Simulation summary

Formula, System, Theory, Isotropic part of the nitrogen-14 hyperfine tensor [MHz], Dipolar hyperfine coupling T of ¹⁴N (A∥ = A_iso + 2T) [MHz], e²Qq/h (¹⁴N) [MHz], Integrated spin magnetization in the atom's Voronoi volume [electrons]
AlN (aluminum nitride), "zirconium dopant on an aluminum site, charge -1, spin 1, about C3v symmetry, nucleus: N with 4 Al at 1.92 to 1.93 Å and 1 Zr at 2.66 Å, 2.66 Å from the atom with the most spin", DD-PBE0 on HSE06 geometries, -1.20, -0.74, 0.81, 0.065